First-principles data

[DFT-HSE06] low quartz (SiO₂), oxygen vacancy neighboring a phosphorus substitutional on silicon (V_O–P_Si), net spin 0 μB at charge +3 and 1 μB at charge +2, in a metastable form at charge +3 (remark: the pair isn't bound at some charges; an unsure charge correction; from an extrapolated curve; such values missed their lab check): Franck–Condon energy EFC in final charge state +3, from the ground-state geometry of initial charge state +2 = 2.37 eV, Huang–Rhys factor on the q = +3 potential energy surface, starting from the q = +2 structure = 63
[DFT-r2SCAN] alpha-GaN, nitrogen vacancy neighboring a cadmium substitutional on gallium (V_N–Cd_Ga), net spin 0 μB at charge +2 and 1 μB at charge +1 (remark: one charge is never the lowest (negative U); such values missed their lab check): Franck–Condon energy EFC in final charge state +2, from the ground-state geometry of initial charge state +1 = 0.66 eV, Huang–Rhys factor on the q = +2 potential energy surface, starting from the q = +1 structure = 36, ħω_eff, charge state q = +2, along the +2/+1 configuration coordinate = 15 meV, Franck–Condon energy EFC in final charge state +1, from the ground-state geometry of initial charge state +2 = 0.84 eV, Huang–Rhys factor on the q = +1 potential energy surface, starting from the q = +2 structure = 43, ħω_eff, charge state q = +1, along the +2/+1 configuration coordinate = 17 meV
[DD-r2SCAN] m-HfO₂, phosphorus substitutional on hafnium (P_Hf), net spin 0 μB at charge +1 and 1 μB at charge 0, in a metastable form at charge 0 (remark: one charge is never the lowest (negative U); such values missed their lab check): Franck–Condon energy EFC in final charge state +1, from the ground-state geometry of initial charge state 0 = 1.37 eV, Huang–Rhys factor on the q = +1 potential energy surface, starting from the q = 0 structure = 44, ħω_eff, charge state q = +1, along the +1/0 configuration coordinate = 27 meV, ħω_eff, charge state q = 0, along the +1/0 configuration coordinate = 26 meV
[HISS] monoclinic Ga₂O₃, oxygen vacancy (V_O), on the O site with 4 Ga neighbours at a mean 2.01 Å, net spin 0 μB at charge +2 and 1 μB at charge +1, in a metastable form at charge +1 (remark: one charge is never the lowest (negative U); from an extrapolated curve; such values missed their lab check): Franck–Condon energy EFC in final charge state +1, from the ground-state geometry of initial charge state +2 = 1.00 eV, Huang–Rhys factor on the q = +1 potential energy surface, starting from the q = +2 structure = 31
[DD-r2SCAN] 4H-SiC (#186), calcium substitutional on silicon (Ca_Si), on the quasi-cubic site of Si, net spin 2 μB at charge 0 and 1 μB at charge -1 (remark: the spin is unsure; such values missed their lab check): Franck–Condon energy EFC in final charge state 0, from the ground-state geometry of initial charge state -1 = 0.41 eV, Huang–Rhys factor on the q = 0 potential energy surface, starting from the q = -1 structure = 7.3, ħω_eff, charge state q = 0, along the 0/-1 configuration coordinate = 48 meV, Franck–Condon energy EFC in final charge state -1, from the ground-state geometry of initial charge state 0 = 0.43 eV, Huang–Rhys factor on the q = -1 potential energy surface, starting from the q = 0 structure = 7.5, ħω_eff, charge state q = -1, along the 0/-1 configuration coordinate = 50 meV
[DFT-HSE06] β-Si₃N₄, carbon substitutional on nitrogen (C_N), on the N site with 3 Si neighbours at a mean 1.73 Å, net spin 1 μB at charge 0 and 0 μB at charge -1, in a metastable form at charge -1 (remark: such values missed their lab check): Franck–Condon energy EFC in final charge state 0, from the ground-state geometry of initial charge state -1 = 0.83 eV, Huang–Rhys factor on the q = 0 potential energy surface, starting from the q = -1 structure = 10, ħω_eff, charge state q = 0, along the 0/-1 configuration coordinate = 73 meV, Franck–Condon energy EFC in final charge state -1, from the ground-state geometry of initial charge state 0 = 0.86 eV, Huang–Rhys factor on the q = -1 potential energy surface, starting from the q = 0 structure = 10, ħω_eff, charge state q = -1, along the 0/-1 configuration coordinate = 78 meV
[DFT-r2SCAN] zinc-blende Si₀.₅Ge₀.₅ (#216), silicon vacancy neighboring a gallium substitutional on silicon (V_Si–Ga_Si), an ordered alloy, net spin 1 μB at charge 0 and 0 μB at charge -1 (remark: the same atoms are lower as another defect; the spin is unsure; may be a broken-symmetry spin state; such values missed their lab check): Franck–Condon energy EFC in final charge state 0, from the ground-state geometry of initial charge state -1 = 0.03 eV, Huang–Rhys factor on the q = 0 potential energy surface, starting from the q = -1 structure = 3.0, ħω_eff, charge state q = 0, along the 0/-1 configuration coordinate = 10 meV, Franck–Condon energy EFC in final charge state -1, from the ground-state geometry of initial charge state 0 = 0.03 eV, Huang–Rhys factor on the q = -1 potential energy surface, starting from the q = 0 structure = 3.4, ħω_eff, charge state q = -1, along the 0/-1 configuration coordinate = 10 meV
[HISS] diamond cubic Si, substitutional thallium atom (Tl_Si), net spin 1 μB at charge 0 and 0 μB at charge -1 (remark: from an extrapolated curve; such values missed their lab check): Franck–Condon energy EFC in final charge state 0, from the ground-state geometry of initial charge state -1 = 0.15 eV, Huang–Rhys factor on the q = 0 potential energy surface, starting from the q = -1 structure = 8.6
[DD-r2SCAN] InGaZnO4 (P2/m), N on O's site, with its cations ordered, on the O site with 2 Ga + 2 Zn neighbours at a mean 1.99 Å, net spin 2 μB at charge +3 and 1 μB at charge +2 (remark: one charge is never the lowest (negative U); the spin is unsure; an unsure charge correction; such values missed their lab check): Franck–Condon energy EFC in final charge state +3, from the ground-state geometry of initial charge state +2 = 1.46 eV, Huang–Rhys factor on the q = +3 potential energy surface, starting from the q = +2 structure = 61, ħω_eff, charge state q = +3, along the +3/+2 configuration coordinate = 21 meV, Franck–Condon energy EFC in final charge state +2, from the ground-state geometry of initial charge state +3 = 1.71 eV, Huang–Rhys factor on the q = +2 potential energy surface, starting from the q = +3 structure = 64, ħω_eff, charge state q = +2, along the +3/+2 configuration coordinate = 24 meV
[DD-r2SCAN] wurtzite AlN (P63mc), Be on Al's site next to a vacancy of Al, net spin 2 μB at charge +2 and 1 μB at charge +1 (remark: the same atoms are lower as another defect; such values missed their lab check): Franck–Condon energy EFC in final charge state +2, from the ground-state geometry of initial charge state +1 = 0.84 eV, Huang–Rhys factor on the q = +2 potential energy surface, starting from the q = +1 structure = 12, ħω_eff, charge state q = +2, along the +2/+1 configuration coordinate = 63 meV, Franck–Condon energy EFC in final charge state +1, from the ground-state geometry of initial charge state +2 = 0.81 eV, Huang–Rhys factor on the q = +1 potential energy surface, starting from the q = +2 structure = 11, ħω_eff, charge state q = +1, along the +2/+1 configuration coordinate = 66 meV
[DFT-r2SCAN] sapphire (Al₂O₃), gallium substitutional on aluminum (Ga_Al), net spin 1 μB at charge -1 and 0 μB at charge -2 (remark: one charge is never the lowest (negative U); from an extrapolated curve; such values missed their lab check): Franck–Condon energy EFC in final charge state -2, from the ground-state geometry of initial charge state -1 = 1.48 eV, Huang–Rhys factor on the q = -2 potential energy surface, starting from the q = -1 structure = 32